First-principles data

* La2Pd4InAl in P-3m1: r2SCAN ΔE_f -0.86 eV/atom
* Ba3Pt2Ga9 in Immm: r2SCAN ρλ figure of merit along the worst transport axis 28.8 ×10⁻¹⁶ Ω m²